Simulation summary

alpha-Cu3V2O8 (P-1)
functional: r2SCAN+U+rVV10
shear modulus: 35 GPa
Young's modulus E: 92 GPa